First-principles data

Task: estimate the binary-encounter-Bethe (BEB) theory on G0W0 levels//ωB97X-D3(BJ) result for gaseous Mo(CO)2 (name: dicarbonylmolybdenum) (remark: not checked against measurements; a ground state's spin is unsure).
Answer: total electron-impact ionization cross section at 8 eV 0.177 Å², total electron-impact ionization cross section at 10 eV 1.29 Å², total electron-impact ionization cross section at 12 eV 2.35 Å², total electron-impact ionization cross section at 15 eV 3.79 Å², total electron-impact ionization cross section at 20 eV 6.55 Å² and total electron-impact ionization cross section at 30 eV 10.2 Å²

Task: estimate the binary-encounter-Bethe (BEB) theory on Hartree-Fock orbitals with an ωB97M-V threshold result for gaseous Ta(NtBu)(NEt2) (name: (tert-butylimido)(diethylamido)tantalum) (remark: not checked against measurements).
Answer: total electron-impact ionization cross section at 8 eV 1.12 Å², total electron-impact ionization cross section at 10 eV 2.16 Å², total electron-impact ionization cross section at 12 eV 3.61 Å² and total electron-impact ionization cross section at 15 eV 6.33 Å²

Task: estimate the binary-encounter-Bethe (BEB) theory on G0W0 levels//ωB97X-D3(BJ) result for gaseous Hf(SH)3 (name: tris(sulfanyl)hafnium) (remark: not checked against measurements).
Answer: total electron-impact ionization cross section at 8 eV 0.0989 Å², total electron-impact ionization cross section at 10 eV 0.417 Å², total electron-impact ionization cross section at 12 eV 1.84 Å², total electron-impact ionization cross section at 15 eV 4.84 Å², total electron-impact ionization cross section at 20 eV 9.32 Å² and total electron-impact ionization cross section at 30 eV 14.6 Å²

Task: estimate the binary-encounter-Bethe (BEB) theory on G0W0 levels//ωB97X-D3(BJ) result for gaseous Si(OEt) (name: ethoxosilicon) (remark: not checked against measurements).
Answer: total electron-impact ionization cross section at 8 eV 0.313 Å², total electron-impact ionization cross section at 10 eV 0.792 Å², total electron-impact ionization cross section at 12 eV 1.30 Å², total electron-impact ionization cross section at 15 eV 2.51 Å², total electron-impact ionization cross section at 20 eV 4.93 Å² and total electron-impact ionization cross section at 30 eV 8.28 Å²